Simulation summary

At the HSEsol level, Zr4IrRh2Co (Pm) (remark: doubtful: it includes the strain energy of another functional's geometry) shows an E_mix (ref. Zr4Rh3Co and Zr4Ir3Co, both Pm) of -6.460 meV atom⁻¹. At the HSE06 level, Zr8Ir5RhCo2 (Cm) (remark: doubtful: it includes the strain energy of another functional's geometry) shows an E_mix (ref. Zr4Rh3Co and Zr4Ir3Co, both Pm) of -7.503 meV atom⁻¹.